{"formula": "N2H4 adsorption complex on OH-covered amorphous SiO2, with 4.1 OH groups/nm²", "case": "molecular adsorbate, areal density 0.69 nm⁻²", "xc": "r²SCAN+rVV10", "remark": "this method missed its lab check; one small patch, and a learned potential made the glass; the surface is metastable, as it has a lower form", "adsorbate binding energy E_b (more negative = stronger binding) [eV]": -1.14}
{"formula": "monoclinic hafnium(IV) oxide", "case": "Au(Hf), net spin moment: 0 μB for charge -1, 1 μB for charge -2", "xc": "DD-r²SCAN + one-dimensional multiphonon theory with HSE06 coupling", "remark": "other routes probably dominate; depends on where the coupling is taken; such values missed their lab check badly, and real capture can be far faster", "direct non-radiative multiphonon capture cross-section for electrons at room temperature, defect initially in charge state -1 [cm²]": 2.1e-22}
{"formula": "InGaZnO4 (amorphous, low density, 5.24 g/cm³)", "case": "O atom (bonded to 1 In, 2 Ga and 1 Zn; 3.64 Å from the defect) at an O vacancy (charge +2; the missing O was bonded to 2 In and 1 Zn; nearest metals In at 2.0 Å, In at 2.1 Å, Zn at 2.3 Å, Ga at 3.1 Å and Zn at 3.2 Å)", "xc": "r²SCAN", "remark": "such values missed their lab check; a learned potential made the glass; includes a lasting rearrangement of the glass", "¹⁷O quadrupole coupling C_Q (eQV_zz/h) [MHz]": 4.91, "η_Q": 0.15}
{"formula": "Si(111), with one H on each top Si atom", "case": "etch step H2O2(g) → H2O (near the surface, with no covalent bond to it) + O (on its neighbour Si and the site's own Si), with the surface's Si-Si (the named bond) parted (the first reaction of H2O2 near the Si-Si back bond of (*Si)3SiF), 1.15 nm² cell", "xc": "HSE06-D3(BJ)//r²SCAN+rVV10", "remark": "not checked against measurements", "pre-reaction adsorption energy, negative for a bound state [eV]": -0.24, "product energy with respect to the separated reactants [eV]": -4.74}
{"formula": "atomic Cl adsorbate/Ru(0001) system", "xc": "r²SCAN+rVV10//rev-vdW-DF2", "remark": "the same calculation in rev-vdW-DF2 missed its lab check", "adsorption energy ΔE_ads (exothermic negative) [eV]": -4.20, "ΔE_form (ref. HCl(g) and H2(g)) [eV]": -1.93}